Calculated properties

According to r2SCAN meta-GGA, C4 Ru1 Sc3 [Immm] (r2SCAN structure, axes a < b < c) (remark: the lattice has imaginary phonons at 295 K in one or more functionals) has an areal ballistic conductance for transport normal to the (001) plane of 0.155 ×10¹⁵ S/m², an areal ballistic conductance for transport normal to the (100) plane of 0.376 ×10¹⁵ S/m², an areal ballistic conductance for transport normal to the (010) plane of 0.461 ×10¹⁵ S/m², an areal ballistic conductance for transport normal to the (110) plane of 0.374 ×10¹⁵ S/m², an areal ballistic conductance for transport normal to the (101) plane of 0.367 ×10¹⁵ S/m² and an areal ballistic conductance for transport normal to the (011) plane of 0.440 ×10¹⁵ S/m².
At the HSE06 hybrid DFT level, Sc5Pd4Si6 [Immm] (r2SCAN structure, axes a < b < c) shows an areal ballistic conductance for transport normal to the (111) plane of 0.239 ×10¹⁵ S/m².
According to HSE06 hybrid DFT, Hg2 Sr3 [P4/mbm] (r2SCAN structure) (remark: a lower, magnetic state may exist) has an areal ballistic conductance for transport normal to the (001) plane of 0.358 ×10¹⁵ S/m², an areal ballistic conductance for transport normal to the (100) plane of 0.274 ×10¹⁵ S/m², an areal ballistic conductance for transport normal to the (110) plane of 0.296 ×10¹⁵ S/m², an areal ballistic conductance for transport normal to the (101) plane of 0.367 ×10¹⁵ S/m² and an areal ballistic conductance for transport normal to the (111) plane of 0.372 ×10¹⁵ S/m².
According to DFT (PBEsol), potassium graphite (KC$_8$) (r2SCAN structure, axes a < b < c) has an areal ballistic conductance for transport normal to the (111) plane of 0.463 ×10¹⁵ S/m².
According to HSE06 hybrid DFT, Ge2 La1 Ru2 [I4/mmm] (r2SCAN structure) has an areal ballistic conductance for transport normal to the (001) plane of 0.569 ×10¹⁵ S/m², an areal ballistic conductance for transport normal to the (100) plane of 0.310 ×10¹⁵ S/m², an areal ballistic conductance for transport normal to the (110) plane of 0.332 ×10¹⁵ S/m², an areal ballistic conductance for transport normal to the (101) plane of 0.368 ×10¹⁵ S/m² and an areal ballistic conductance for transport normal to the (111) plane of 0.340 ×10¹⁵ S/m².
At the LAK level, zirconium monochloride (ZrCl) [R-3m] (r2SCAN structure) (remark: without dispersion, so weakly bound layers or chains may lie too far apart; the lattice has imaginary phonons at 295 K in one or more functionals) shows an areal ballistic conductance for transport normal to the (0001) plane of 0.00721 ×10¹⁵ S/m², an areal ballistic conductance for transport normal to the (10-10) plane of 0.0738 ×10¹⁵ S/m², an areal ballistic conductance for transport normal to the (11-20) plane of 0.0739 ×10¹⁵ S/m² and an areal ballistic conductance for transport normal to the (10-11) plane of 0.0734 ×10¹⁵ S/m².
According to DFT (PBEsol), Cu2SnTe3 [Imm2] (r2SCAN structure, axes a < c < b) (remark: without dispersion, so weakly bound layers or chains may lie too far apart; it has a gap, or nearly one, in some functional, so may be no metal) has an areal ballistic conductance for transport normal to the (001) plane of 0.0508 ×10¹⁵ S/m², an areal ballistic conductance for transport normal to the (100) plane of 0.0658 ×10¹⁵ S/m², an areal ballistic conductance for transport normal to the (010) plane of 0.0376 ×10¹⁵ S/m², an areal ballistic conductance for transport normal to the (110) plane of 0.0637 ×10¹⁵ S/m², an areal ballistic conductance for transport normal to the (101) plane of 0.0630 ×10¹⁵ S/m² and an areal ballistic conductance for transport normal to the (011) plane of 0.0515 ×10¹⁵ S/m².
According to LAK, Au3 Lu1 [Pmmn] (r2SCAN structure, axes a < c < b) has an areal ballistic conductance for transport normal to the (111) plane of 0.513 ×10¹⁵ S/m².
According to LAK, Ni12P5 [I4/m] (r2SCAN structure) has an areal ballistic conductance for transport normal to the (001) plane of 0.560 ×10¹⁵ S/m², an areal ballistic conductance for transport normal to the (100) plane of 0.424 ×10¹⁵ S/m², an areal ballistic conductance for transport normal to the (110) plane of 0.405 ×10¹⁵ S/m², an areal ballistic conductance for transport normal to the (101) plane of 0.552 ×10¹⁵ S/m² and an areal ballistic conductance for transport normal to the (111) plane of 0.539 ×10¹⁵ S/m².
At the HSE06 hybrid DFT level, TaSiAs [P4/nmm] (r2SCAN structure) shows an areal ballistic conductance for transport normal to the (001) plane of 0.229 ×10¹⁵ S/m², an areal ballistic conductance for transport normal to the (100) plane of 0.234 ×10¹⁵ S/m², an areal ballistic conductance for transport normal to the (110) plane of 0.228 ×10¹⁵ S/m², an areal ballistic conductance for transport normal to the (101) plane of 0.242 ×10¹⁵ S/m² and an areal ballistic conductance for transport normal to the (111) plane of 0.237 ×10¹⁵ S/m².
At the HSE06 hybrid DFT level, Zr2Ag [I4/mmm] (r2SCAN structure) shows an areal ballistic conductance for transport normal to the (001) plane of 0.366 ×10¹⁵ S/m², an areal ballistic conductance for transport normal to the (100) plane of 0.389 ×10¹⁵ S/m², an areal ballistic conductance for transport normal to the (110) plane of 0.371 ×10¹⁵ S/m², an areal ballistic conductance for transport normal to the (101) plane of 0.384 ×10¹⁵ S/m² and an areal ballistic conductance for transport normal to the (111) plane of 0.374 ×10¹⁵ S/m².
At the r2SCAN meta-GGA level, indium triphosphide (InP$_3$) [R-3m] (r2SCAN structure) shows an areal ballistic conductance for transport normal to the (0001) plane of 0.0847 ×10¹⁵ S/m², an areal ballistic conductance for transport normal to the (10-10) plane of 0.0827 ×10¹⁵ S/m², an areal ballistic conductance for transport normal to the (11-20) plane of 0.0824 ×10¹⁵ S/m² and an areal ballistic conductance for transport normal to the (10-11) plane of 0.0818 ×10¹⁵ S/m².